HSEsol predicts that AlSb (P42/mnm, no. 136) has a CBM effective mass of 0.22 m_e. Experimentally, AlSb (F-43m) has an electron mass of 0.3 m_e (optical).
HSE06+D3 predicts that ZrBrCl (P21/m, no. 11) (remark: doubtful) has a CBM effective mass of 0.63 m_e.
r²SCAN+D3(BJ) predicts that an isolated sheet of Hf2SSe3 (P21/m, no. 11) (thickness of 2 layers) (remark: doubtful) has a CBM effective mass of 0.40 m_e.
r2SCAN predicts that Zr2TiSnO8 (Pmma) has a CBM effective mass of 1.09 m_e.
PBEsol gives SrTeO4 (P2/c) a CBM effective mass of 0.50 m_e.
LDA gives Cd4SeSTe2 (I-4, no. 82) a CBM effective mass of 0.04 m_e.
r²SCAN+rVV10 predicts that MgTiO3 (P-1, no. 2) has a CBM effective mass of 2.43 m_e.
HSE06+D3 predicts that a sheet of TeO3 (C2/m) (2 layers) has a CBM effective mass of 0.42 m_e.
r2SCAN gives PdPtOCl2 (C2/c) (remark: doubtful) a CBM effective mass of 1.66 m_e.
HSE06 predicts that Na4Zn2TiSnS2Se6 (Cm, no. 8) has a CBM effective mass of 0.29 m_e.
TASK predicts that W2S3Te (P2/m) has a CBM effective mass of 0.56 m_e.
LDA predicts that SnZnSe2 (P63mc, no. 186) has a CBM effective mass of 0.37 m_e.
HSE06 predicts that Rb2NaP (P63/mmc, no. 194) has a CBM effective mass of 0.17 m_e.
rMGGAC predicts that Li2AgPSe4 (I-42m, no. 121) has a CBM effective mass of 0.62 m_e.
mBEEF gives Zn2PCl (I-42d, no. 122) a CBM effective mass of 0.24 m_e.
GLLB-SC predicts that Ga3SiCPN2 (Pm) has a CBM effective mass of 0.24 m_e.
N12-SX predicts that KLi2F3 (I4/mmm, no. 139) has a CBM effective mass of 0.64 m_e.
LDA gives Mo2SSe2Te (C2/m, no. 12) a CBM effective mass of 0.71 m_e.
TASK predicts that HfGeO4 (I41/amd, no. 141) has a CBM effective mass of 0.54 m_e.
MVS predicts that Ca3NbVO8 (Cm, no. 8) (remark: doubtful) has a CBM effective mass of 4.49 m_e.
mBJ predicts that FrCsKNbO4 (I-4) has a CBM effective mass of 0.63 m_e.
PBEsol predicts that Ba3SrSnS5 (Cm) (remark: doubtful) has a CBM effective mass of 0.45 m_e.
HLE17 gives HgGa4As4S (R3m, no. 160) a CBM effective mass of 0.03 m_e.
r²SCAN+D3(BJ) predicts that an isolated sheet of Hf2ZrS4Se2 (Cm, no. 8) (thickness of 2 layers) (remark: doubtful) has a CBM effective mass of 0.45 m_e.